DFT results

DFT (LDA) predicts that a neutral vacant F site (Va_F) (site 1 of 6) in a sheet of CaSb2F12 (30 atoms per supercell) has a cell spin magnetic moment of 1 Bohr magnetons and a largest atomic spin magnetic moment of 0.577 Bohr magnetons.